Relaxed structures from a DFT study of N(CH3)2 adsorbed on Si-terminated NbSi2(10-12) precovered with 13.7 Si per nm²

They can include metastable forms and reference structures, such as a clean host or a free molecule. Learned potentials proposed many of the starting structures, and made any amorphous part.

A slab (C2H6NNb27Si81), relaxed in rev-vdW-DF2 with the first 45 atoms held:
117
Lattice="14.3393 0 0 -4.658 10.7008 0 0 0 27.5" pbc="T T F"
Si 10.837 1.617 6
Si 6.56 2.243 6.037
Si -0.275 5.184 6
Si 9.787 5.81 6.037
Si 2.952 8.751 6
Si -1.325 9.377 6.037
Si 13.782 0.504 6.487
Si 2.67 4.071 6.487
Si 5.897 7.638 6.487
Nb 8.364 0.541 6.881
Si 4.105 1.081 6.863
Nb 11.592 4.108 6.881
Si 7.332 4.648 6.863
Nb 0.479 7.674 6.881
Si 10.559 8.215 6.863
Nb 0.284 2.986 7.313
Nb 3.511 6.553 7.313
Nb 6.738 10.12 7.313
Nb 1.702 0.082 7.744
Nb 4.929 3.648 7.744
Nb 8.156 7.215 7.744
Si 9.119 3.031 7.763
Si -1.993 6.598 7.763
Si 1.234 10.165 7.763
Si 12.238 1.901 8.138
Si 1.126 5.468 8.138
Si 4.353 9.035 8.138
Si 6.803 2.023 8.588
Si 2.526 2.649 8.626
Si 10.03 5.59 8.588
Si 5.753 6.216 8.626
Si -1.082 9.157 8.588
Si 8.981 9.783 8.626
Si 9.748 0.911 9.076
Si -1.364 4.478 9.076
Si 1.863 8.045 9.076
Nb 4.331 0.947 9.47
Si 0.071 1.487 9.451
Nb 7.558 4.514 9.47
Si 3.298 5.054 9.451
Nb 10.785 8.081 9.47
Si 6.525 8.621 9.451
Nb 10.589 3.393 9.901
Nb -0.523 6.96 9.901
Nb 2.704 10.526 9.901
Si 5.082 3.431 10.313
Nb 0.886 4.064 10.345
Si 8.326 7.017 10.325
Nb 4.112 7.627 10.305
Si -2.803 10.548 10.323
Nb 11.992 0.48 10.371
Si 8.209 2.298 10.674
Si 11.466 5.837 10.717
Si 0.319 9.424 10.709
Si 5.937 5.969 11.132
Si 2.781 2.433 11.171
Si 12.852 3.035 11.15
Si 1.727 6.642 11.17
Si 9.23 9.563 11.179
Si 4.944 10.194 11.16
Si 9.023 4.88 11.588
Si 5.72 1.348 11.67
Si -2.12 8.41 11.666
Nb 3.519 4.945 12.045
Nb 0.331 1.326 12.108
Si 10.365 1.932 12.085
Si -0.738 5.487 12.12
Nb 6.74 8.478 12.125
Si 2.54 9.034 12.143
Nb 3.345 0.236 12.433
Nb 6.574 3.808 12.416
Nb 9.779 7.348 12.516
Nb 7.963 0.932 12.877
Si 1.209 3.769 12.88
Si 4.293 7.468 12.894
Nb 11.204 4.425 12.955
Si 7.487 6.146 13.045
Nb 0.104 8.027 12.953
Si 11.932 0.15 13.133
Si 4.276 2.69 13.258
Si -3.578 9.698 13.348
Si 12.81 2.467 13.524
Si 8.844 3.349 13.569
Si 1.059 10.4 13.55
Si 1.707 6.013 13.703
Si -2.208 6.77 13.748
Si 4.896 9.809 13.747
Si 1.665 1.902 14.423
Si 8.414 8.732 14.36
Si 4.254 5.621 14.482
Si 14.005 0.392 14.743
Si 6.116 7.494 14.69
Si -1.516 9.766 14.742
Si 9.219 6.172 14.89
Si 6.842 4.969 15.026
Si 3.917 1.328 15.221
Si 8.901 1.741 15.329
Si 0.807 4.117 15.271
Si 1.353 7.82 15.331
Si -1.676 3.904 15.402
Si 6.713 0.819 15.469
Si 10.944 0.542 15.577
Si 10.139 4.065 15.563
Si -1.057 7.654 15.652
Si 2.409 5.748 16.148
Si 5.181 9.18 16.099
Si 2.8 9.464 16.402
Si 12.884 1.666 16.465
H 0.729 10.569 17.935
N 2.482 9.402 18.112
H 4.147 8.212 18.625
C 1.176 9.82 18.606
H 0.471 8.969 18.688
C 3.163 8.494 19.024
H 2.583 7.567 19.195
H 1.279 10.274 19.607
H 3.315 8.986 20.001

A slab (C2H6NNb27Si81), relaxed in rev-vdW-DF2 with the first 45 atoms held:
117
Lattice="14.3393 0 0 -4.658 10.7008 0 0 0 27.5" pbc="T T F"
Si 10.837 1.617 6
Si 6.56 2.243 6.037
Si -0.275 5.184 6
Si 9.787 5.81 6.037
Si 2.952 8.751 6
Si -1.325 9.377 6.037
Si 13.782 0.504 6.487
Si 2.67 4.071 6.487
Si 5.897 7.638 6.487
Nb 8.364 0.541 6.881
Si 4.105 1.081 6.863
Nb 11.592 4.108 6.881
Si 7.332 4.648 6.863
Nb 0.479 7.674 6.881
Si 10.559 8.215 6.863
Nb 0.284 2.986 7.313
Nb 3.511 6.553 7.313
Nb 6.738 10.12 7.313
Nb 1.702 0.082 7.744
Nb 4.929 3.648 7.744
Nb 8.156 7.215 7.744
Si 9.119 3.031 7.763
Si -1.993 6.598 7.763
Si 1.234 10.165 7.763
Si 12.238 1.901 8.138
Si 1.126 5.468 8.138
Si 4.353 9.035 8.138
Si 6.803 2.023 8.588
Si 2.526 2.649 8.626
Si 10.03 5.59 8.588
Si 5.753 6.216 8.626
Si -1.082 9.157 8.588
Si 8.981 9.783 8.626
Si 9.748 0.911 9.076
Si -1.364 4.478 9.076
Si 1.863 8.045 9.076
Nb 4.331 0.947 9.47
Si 0.071 1.487 9.451
Nb 7.558 4.514 9.47
Si 3.298 5.054 9.451
Nb 10.785 8.081 9.47
Si 6.525 8.621 9.451
Nb 10.589 3.393 9.901
Nb -0.523 6.96 9.901
Nb 2.704 10.526 9.901
Nb 12.004 0.479 10.317
Si 5.081 3.428 10.307
Nb 0.888 4.068 10.343
Si 8.325 7.014 10.331
Nb 4.115 7.635 10.323
Si -2.805 10.549 10.314
Si 8.213 2.271 10.703
Si 11.463 5.839 10.708
Si 0.313 9.425 10.699
Si 12.856 3.046 11.103
Si 5.943 5.98 11.146
Si 2.793 2.441 11.172
Si 1.727 6.642 11.16
Si 9.243 9.545 11.171
Si 4.932 10.171 11.195
Si 9.004 4.888 11.61
Si 5.751 1.338 11.674
Si -2.141 8.409 11.653
Nb 0.329 1.328 12.115
Si 10.427 1.881 12.138
Nb 3.537 4.961 12.066
Si -0.746 5.505 12.118
Si 2.489 9.043 12.108
Nb 6.744 8.504 12.18
Nb 3.333 0.233 12.417
Nb 6.579 3.79 12.401
Nb 9.768 7.339 12.51
Si 12.245 0.226 12.895
Si 1.25 3.772 12.871
Si 4.214 7.491 12.921
Nb 0.076 8.032 12.915
Nb 8 0.847 12.966
Nb 11.199 4.438 12.959
Si 7.462 6.155 13.099
Si 4.279 2.69 13.255
Si -3.556 9.674 13.354
Si 12.848 2.588 13.461
Si 8.842 3.295 13.537
Si 0.997 10.432 13.561
Si 1.7 6.032 13.665
Si -2.226 6.807 13.748
Si 5.427 10.272 13.88
Si 8.478 8.669 14.382
Si 1.518 1.953 14.49
Si 4.349 5.621 14.532
Si 5.967 7.717 14.625
Si -1.539 9.766 14.741
Si 13.956 0.319 14.754
Si 6.744 4.748 14.932
Si 3.753 1.354 15.204
Si 0.761 4.208 15.244
Si 8.745 6.269 15.198
Si 1.44 7.871 15.2
Si 3.264 9.494 15.215
Si 12.587 4.007 15.369
Si 6.648 0.744 15.542
Si 8.726 1.918 15.506
Si 9.983 4.192 15.513
Si -0.994 7.675 15.633
Si 10.573 0.523 16.02
Si 2.44 5.822 16.131
Si 12.607 1.743 16.249
Si 5.166 8.999 16.546
N 13.291 1.665 17.837
H 8.251 10.29 17.953
H -0.583 3.71 18.059
H 0.285 0.036 18.195
H 0.812 2.613 18.288
C 13.578 0.346 18.391
C -0.277 2.732 18.456
H 13.419 0.35 19.482
H -0.453 2.737 19.546

A slab (C2H6NNb27Si81), relaxed in rev-vdW-DF2 with the first 45 atoms held:
117
Lattice="14.3393 0 0 -4.658 10.7008 0 0 0 27.5" pbc="T T F"
Si 10.837 1.617 6
Si 6.56 2.243 6.037
Si -0.275 5.184 6
Si 9.787 5.81 6.037
Si 2.952 8.751 6
Si -1.325 9.377 6.037
Si 13.782 0.504 6.487
Si 2.67 4.071 6.487
Si 5.897 7.638 6.487
Nb 8.364 0.541 6.881
Si 4.105 1.081 6.863
Nb 11.592 4.108 6.881
Si 7.332 4.648 6.863
Nb 0.479 7.674 6.881
Si 10.559 8.215 6.863
Nb 0.284 2.986 7.313
Nb 3.511 6.553 7.313
Nb 6.738 10.12 7.313
Nb 1.702 0.082 7.744
Nb 4.929 3.648 7.744
Nb 8.156 7.215 7.744
Si 9.119 3.031 7.763
Si -1.993 6.598 7.763
Si 1.234 10.165 7.763
Si 12.238 1.901 8.138
Si 1.126 5.468 8.138
Si 4.353 9.035 8.138
Si 6.803 2.023 8.588
Si 2.526 2.649 8.626
Si 10.03 5.59 8.588
Si 5.753 6.216 8.626
Si -1.082 9.157 8.588
Si 8.981 9.783 8.626
Si 9.748 0.911 9.076
Si -1.364 4.478 9.076
Si 1.863 8.045 9.076
Nb 4.331 0.947 9.47
Si 0.071 1.487 9.451
Nb 7.558 4.514 9.47
Si 3.298 5.054 9.451
Nb 10.785 8.081 9.47
Si 6.525 8.621 9.451
Nb 10.589 3.393 9.901
Nb -0.523 6.96 9.901
Nb 2.704 10.526 9.901
Nb 12.003 0.479 10.317
Si 5.081 3.428 10.307
Nb 0.888 4.068 10.343
Si 8.325 7.014 10.331
Nb 4.115 7.635 10.323
Si -2.805 10.55 10.314
Si 8.213 2.271 10.703
Si 11.463 5.839 10.708
Si 0.313 9.425 10.699
Si 12.856 3.046 11.103
Si 5.943 5.98 11.145
Si 2.793 2.44 11.172
Si 1.727 6.642 11.16
Si 9.243 9.545 11.171
Si 4.932 10.171 11.195
Si 9.004 4.888 11.609
Si 5.751 1.338 11.674
Si -2.141 8.409 11.653
Nb 0.329 1.328 12.115
Si 10.426 1.881 12.137
Nb 3.538 4.961 12.066
Si -0.746 5.505 12.118
Si 2.489 9.043 12.108
Nb 6.744 8.504 12.18
Nb 3.333 0.233 12.417
Nb 6.579 3.791 12.401
Nb 9.768 7.34 12.51
Si 12.244 0.226 12.897
Si 1.251 3.773 12.871
Si 4.214 7.491 12.921
Nb 0.077 8.032 12.915
Nb 8 0.848 12.966
Nb 11.199 4.438 12.958
Si 7.463 6.155 13.098
Si 4.279 2.69 13.255
Si -3.556 9.675 13.354
Si 12.846 2.587 13.46
Si 8.842 3.296 13.537
Si 0.997 10.431 13.561
Si 1.701 6.032 13.665
Si -2.226 6.807 13.748
Si 5.425 10.268 13.88
Si 8.477 8.67 14.383
Si 1.519 1.954 14.49
Si 4.35 5.621 14.532
Si 5.968 7.716 14.625
Si -1.539 9.766 14.742
Si 13.957 0.32 14.754
Si 6.745 4.748 14.932
Si 3.754 1.354 15.205
Si 0.761 4.209 15.244
Si 8.747 6.269 15.197
Si 1.441 7.871 15.199
Si 3.264 9.496 15.216
Si 12.586 4.01 15.366
Si 6.649 0.746 15.542
Si 8.727 1.919 15.506
Si 9.984 4.192 15.513
Si -0.994 7.675 15.633
Si 10.577 0.527 16.018
Si 2.441 5.822 16.13
Si 12.611 1.748 16.248
Si 5.17 9.003 16.542
N 13.299 1.683 17.835
H 8.311 10.299 17.947
H -0.632 3.74 18.06
H 0.328 0.09 18.215
H 0.786 2.678 18.319
C 13.611 0.373 18.395
C -0.309 2.771 18.466
H 13.435 0.372 19.484
H -0.506 2.775 19.552

A slab (C2H6NNb27Si81), relaxed in rev-vdW-DF2 with the first 45 atoms held:
117
Lattice="14.3393 0 0 -4.658 10.7008 0 0 0 27.5" pbc="T T F"
Si 10.837 1.617 6
Si 6.56 2.243 6.037
Si -0.275 5.184 6
Si 9.787 5.81 6.037
Si 2.952 8.751 6
Si -1.325 9.377 6.037
Si 13.782 0.504 6.487
Si 2.67 4.071 6.487
Si 5.897 7.638 6.487
Nb 8.364 0.541 6.881
Si 4.105 1.081 6.863
Nb 11.592 4.108 6.881
Si 7.332 4.648 6.863
Nb 0.479 7.674 6.881
Si 10.559 8.215 6.863
Nb 0.284 2.986 7.313
Nb 3.511 6.553 7.313
Nb 6.738 10.12 7.313
Nb 1.702 0.082 7.744
Nb 4.929 3.648 7.744
Nb 8.156 7.215 7.744
Si 9.119 3.031 7.763
Si -1.993 6.598 7.763
Si 1.234 10.165 7.763
Si 12.238 1.901 8.138
Si 1.126 5.468 8.138
Si 4.353 9.035 8.138
Si 6.803 2.023 8.588
Si 2.526 2.649 8.626
Si 10.03 5.59 8.588
Si 5.753 6.216 8.626
Si -1.082 9.157 8.588
Si 8.981 9.783 8.626
Si 9.748 0.911 9.076
Si -1.364 4.478 9.076
Si 1.863 8.045 9.076
Nb 4.331 0.947 9.47
Si 0.071 1.487 9.451
Nb 7.558 4.514 9.47
Si 3.298 5.054 9.451
Nb 10.785 8.081 9.47
Si 6.525 8.621 9.451
Nb 10.589 3.393 9.901
Nb -0.523 6.96 9.901
Nb 2.704 10.526 9.901
Si 5.083 3.43 10.312
Nb 0.885 4.064 10.344
Si 8.325 7.018 10.324
Nb 4.111 7.626 10.303
Si -2.804 10.548 10.324
Nb 11.992 0.479 10.369
Si 8.21 2.3 10.67
Si 11.466 5.838 10.716
Si 0.319 9.421 10.713
Si 5.938 5.97 11.132
Si 2.779 2.433 11.171
Si 12.852 3.035 11.153
Si 1.727 6.644 11.171
Si 9.231 9.562 11.179
Si 4.945 10.194 11.159
Si 9.022 4.884 11.588
Si 5.716 1.348 11.667
Si -2.118 8.411 11.668
Nb 3.52 4.944 12.042
Nb 0.326 1.324 12.11
Si 10.366 1.931 12.082
Si -0.738 5.486 12.12
Nb 6.739 8.479 12.127
Si 2.547 9.031 12.153
Nb 3.343 0.238 12.435
Nb 6.573 3.807 12.416
Nb 9.778 7.348 12.513
Nb 7.96 0.936 12.865
Si 1.207 3.766 12.877
Si 4.297 7.462 12.891
Nb 11.203 4.426 12.952
Nb 0.106 8.025 12.969
Si 11.935 0.151 13.128
Si 7.482 6.148 13.053
Si 4.274 2.693 13.256
Si -3.579 9.699 13.345
Si 12.801 2.462 13.529
Si 1.059 10.398 13.548
Si 8.844 3.351 13.562
Si 1.713 6.013 13.703
Si -2.216 6.768 13.744
Si 4.89 9.818 13.749
Si 1.669 1.894 14.423
Si 8.423 8.732 14.363
Si 4.258 5.615 14.478
Si 6.109 7.513 14.692
Si -1.515 9.779 14.747
Si 14.012 0.392 14.753
Si 9.193 6.197 14.912
Si 6.827 4.964 15.025
Si 3.934 1.334 15.227
Si 8.914 1.725 15.301
Si 0.798 4.109 15.262
Si 6.702 0.861 15.438
Si -1.693 3.912 15.4
Si 1.289 7.773 15.385
Si 10.942 0.512 15.59
Si 10.117 4.072 15.559
Si -1.11 7.659 15.665
Si 2.406 5.72 16.138
Si 5.1 9.181 16.092
Si 2.641 9.476 16.399
Si 12.87 1.671 16.46
N 2.276 9.515 18.101
H 7.741 0.759 18.293
H 1.367 7.618 18.279
C 1.919 8.346 18.889
C 2.901 10.561 18.901
H 2.81 7.838 19.311
H 3.871 10.232 19.328
H 6.897 0.143 19.737
H 1.272 8.648 19.73

A slab (C2H6NNb27Si81), relaxed in rev-vdW-DF2 with the first 45 atoms held:
117
Lattice="14.3393 0 0 -4.658 10.7008 0 0 0 27.5" pbc="T T F"
Si 10.837 1.617 6
Si 6.56 2.243 6.037
Si -0.275 5.184 6
Si 9.787 5.81 6.037
Si 2.952 8.751 6
Si -1.325 9.377 6.037
Si 13.782 0.504 6.487
Si 2.67 4.071 6.487
Si 5.897 7.638 6.487
Nb 8.364 0.541 6.881
Si 4.105 1.081 6.863
Nb 11.592 4.108 6.881
Si 7.332 4.648 6.863
Nb 0.479 7.674 6.881
Si 10.559 8.215 6.863
Nb 0.284 2.986 7.313
Nb 3.511 6.553 7.313
Nb 6.738 10.12 7.313
Nb 1.702 0.082 7.744
Nb 4.929 3.648 7.744
Nb 8.156 7.215 7.744
Si 9.119 3.031 7.763
Si -1.993 6.598 7.763
Si 1.234 10.165 7.763
Si 12.238 1.901 8.138
Si 1.126 5.468 8.138
Si 4.353 9.035 8.138
Si 6.803 2.023 8.588
Si 2.526 2.649 8.626
Si 10.03 5.59 8.588
Si 5.753 6.216 8.626
Si -1.082 9.157 8.588
Si 8.981 9.783 8.626
Si 9.748 0.911 9.076
Si -1.364 4.478 9.076
Si 1.863 8.045 9.076
Nb 4.331 0.947 9.47
Si 0.071 1.487 9.451
Nb 7.558 4.514 9.47
Si 3.298 5.054 9.451
Nb 10.785 8.081 9.47
Si 6.525 8.621 9.451
Nb 10.589 3.393 9.901
Nb -0.523 6.96 9.901
Nb 2.704 10.526 9.901
Si 5.083 3.431 10.312
Nb 0.885 4.064 10.344
Si 8.325 7.018 10.324
Nb 4.112 7.625 10.303
Si -2.804 10.548 10.323
Nb 11.992 0.479 10.37
Si 8.21 2.3 10.67
Si 11.466 5.838 10.716
Si 0.319 9.421 10.713
Si 5.938 5.97 11.132
Si 2.779 2.433 11.171
Si 12.852 3.035 11.153
Si 1.727 6.644 11.171
Si 9.23 9.562 11.178
Si 4.945 10.194 11.159
Si 9.022 4.884 11.588
Si 5.716 1.349 11.667
Si -2.118 8.411 11.668
Nb 3.52 4.944 12.041
Nb 0.327 1.324 12.108
Si 10.366 1.931 12.082
Si -0.738 5.485 12.12
Nb 6.739 8.479 12.126
Si 2.547 9.031 12.153
Nb 3.343 0.238 12.434
Nb 6.572 3.808 12.417
Nb 9.779 7.348 12.513
Nb 7.96 0.937 12.865
Si 1.206 3.766 12.877
Si 4.3 7.462 12.892
Nb 11.203 4.425 12.953
Nb 0.107 8.024 12.969
Si 11.931 0.15 13.131
Si 7.483 6.149 13.053
Si 4.274 2.693 13.256
Si -3.579 9.7 13.345
Si 12.801 2.461 13.528
Si 1.059 10.398 13.547
Si 8.844 3.351 13.563
Si 1.715 6.012 13.702
Si -2.215 6.768 13.744
Si 4.885 9.815 13.749
Si 1.668 1.895 14.422
Si 8.421 8.732 14.361
Si 4.26 5.612 14.475
Si 6.116 7.511 14.697
Si -1.514 9.778 14.747
Si 14.01 0.392 14.752
Si 9.21 6.19 14.901
Si 6.83 4.973 15.031
Si 3.932 1.335 15.226
Si 8.915 1.722 15.299
Si 0.799 4.108 15.261
Si 6.701 0.863 15.436
Si -1.69 3.909 15.401
Si 1.291 7.771 15.384
Si 10.944 0.51 15.59
Si 10.123 4.067 15.561
Si -1.109 7.66 15.666
Si 2.409 5.718 16.136
Si 5.099 9.181 16.09
Si 2.64 9.478 16.398
Si 12.873 1.669 16.463
N 2.27 9.517 18.099
H 7.671 0.785 18.29
H 1.417 7.595 18.285
C 1.957 8.336 18.889
C 2.869 10.58 18.897
H 2.868 7.851 19.296
H 3.854 10.282 19.312
H 6.864 0.136 19.741
H 1.315 8.618 19.74

A slab (Nb27Si81), relaxed in rev-vdW-DF2 with the first 45 atoms held:
108
Lattice="14.3393 0 0 -4.658 10.7008 0 0 0 27.5" pbc="T T F"
Si 10.837 1.617 6
Si 6.56 2.243 6.037
Si -0.275 5.184 6
Si 9.787 5.81 6.037
Si 2.952 8.751 6
Si -1.325 9.377 6.037
Si 13.782 0.504 6.487
Si 2.67 4.071 6.487
Si 5.897 7.638 6.487
Nb 8.364 0.541 6.881
Si 4.105 1.081 6.863
Nb 11.592 4.108 6.881
Si 7.332 4.648 6.863
Nb 0.479 7.674 6.881
Si 10.559 8.215 6.863
Nb 0.284 2.986 7.313
Nb 3.511 6.553 7.313
Nb 6.738 10.12 7.313
Nb 1.702 0.082 7.744
Nb 4.929 3.648 7.744
Nb 8.156 7.215 7.744
Si 9.119 3.031 7.763
Si -1.993 6.598 7.763
Si 1.234 10.165 7.763
Si 12.238 1.901 8.138
Si 1.126 5.468 8.138
Si 4.353 9.035 8.138
Si 6.803 2.023 8.588
Si 2.526 2.649 8.626
Si 10.03 5.59 8.588
Si 5.753 6.216 8.626
Si -1.082 9.157 8.588
Si 8.981 9.783 8.626
Si 9.748 0.911 9.076
Si -1.364 4.478 9.076
Si 1.863 8.045 9.076
Nb 4.331 0.947 9.47
Si 0.071 1.487 9.451
Nb 7.558 4.514 9.47
Si 3.298 5.054 9.451
Nb 10.785 8.081 9.47
Si 6.525 8.621 9.451
Nb 10.589 3.393 9.901
Nb -0.523 6.96 9.901
Nb 2.704 10.526 9.901
Nb 11.999 0.48 10.322
Si 5.079 3.425 10.311
Nb 0.887 4.064 10.345
Si 8.32 7.014 10.332
Nb 4.115 7.632 10.313
Si -2.804 10.547 10.328
Si 8.215 2.294 10.672
Si 11.462 5.838 10.71
Si 0.32 9.421 10.714
Si 5.931 5.968 11.137
Si 2.781 2.432 11.178
Si 12.853 3.053 11.154
Si 1.728 6.657 11.18
Si 9.235 9.549 11.175
Si 4.94 10.187 11.171
Si 9.01 4.888 11.6
Si 5.719 1.333 11.672
Si -2.133 8.408 11.666
Nb 0.307 1.318 12.112
Si 10.401 1.91 12.111
Nb 3.522 4.948 12.058
Si -0.743 5.491 12.122
Nb 6.74 8.481 12.151
Si 2.546 9.041 12.168
Nb 3.34 0.235 12.449
Nb 6.583 3.791 12.402
Nb 9.762 7.343 12.52
Si 12.127 0.191 12.921
Nb 7.98 0.945 12.87
Si 1.207 3.759 12.887
Nb 11.201 4.429 12.935
Si 4.24 7.487 12.909
Nb 0.079 8.018 12.945
Si 7.454 6.144 13.067
Si 4.278 2.695 13.261
Si -3.571 9.684 13.36
Si 12.771 2.482 13.556
Si 8.846 3.338 13.561
Si 1.077 10.373 13.567
Si 1.675 6.012 13.707
Si -2.227 6.775 13.741
Si 5.231 10.198 13.814
Si 1.648 1.855 14.432
Si 8.427 8.699 14.388
Si 4.226 5.636 14.511
Si 5.975 7.616 14.645
Si 13.945 0.348 14.751
Si -1.522 9.762 14.763
Si 6.746 4.869 14.968
Si 8.95 6.248 15.039
Si 3.981 1.307 15.225
Si 0.776 4.093 15.278
Si 8.815 1.764 15.375
Si 12.587 3.97 15.399
Si 1.3 7.826 15.37
Si 6.695 0.719 15.49
Si 10.042 4.143 15.543
Si -1.092 7.635 15.657
Si 10.735 0.492 15.939
Si 2.361 5.757 16.149
Si 4.891 9.181 16.102
Si 12.795 1.685 16.399
Si 2.56 9.383 16.648
